DFT results

Compound  Case  Theory  Remark  Result
low-density amorphous structure of InGaZnO$_{4}$ at 4.75 grams per cubic centimetre  O atom (bonded to 1 In, 1 Ga and 1 Zn; 3.59 Å from the defect) at an O vacancy (charge +2; the missing O was bonded to 2 In and 1 Zn; nearest metals Zn at 2.4 Å, Zn at 2.8 Å, In at 2.9 Å, Ga at 3.9 Å and Zn at 4.0 Å)  r²SCAN  not checked against measurements; a learned potential made the glass; includes a lasting rearrangement of the glass; without the cell's charged background, about 0.2 eV higher per unit of positive charge; with the core hole its sign may differ  initial-state O 1s binding-energy shift (relative to its element's mean in the defect-free film) 0.73 eV; initial-state O 1s binding-energy shift (relative to the same atom without the defect) 0.34 eV
interstitial Zn in organosilicate glass (SiCOH) with a CH3/Si ratio of 2/3  Fermi level at mid-gap  DD-PBE0 on r2SCAN geometries  not checked against measurements; the glass is a bond-switching model; no lower charge was tried  most stable charge state 0.00 e
3-layer stack of BN in Ab Ca Ab stacking  sites lettered from the bottom, anions in capitals, in an applied vertical field D/ε0, positive upward, atoms held fixed, steps are vacuum above minus below, without the applied field's own drop  HSE06 on r2SCAN+rVV10 geometries  not checked against measurements  electrostatic potential step at -2 V/nm -1210.5 mV; electrostatic potential step at 0 V/nm 0.0 mV; electrostatic potential step at 2 V/nm 1210.5 mV
bare Cu(111) slab  reaction [C8H17S]* + HfCl4 → Cl* + [C8H17S]HfCl3 at a full inhibitor layer of 1-octanethiol (bound by OctSH → C8H17S* + ½ H2; 6.1 per nm²), less one molecule per cell,, 1.48 nm² cell, gas at 10 Pa  transition-state theory on optB88-vdW//r2SCAN+rVV10  not checked against measurements; from a constrained structure, not a true saddle; the products lie above the transition state; the top may be a constrained point on the way into the layer; with estimated vibrations  Arrhenius activation energy of the reaction from the adsorbed state (250 °C) 1.54 eV; log10 of the rate constant of the reaction from the adsorbed state in s⁻¹ (250 °C) -2.8; log10 of the reaction probability per collision (250 °C) -13.3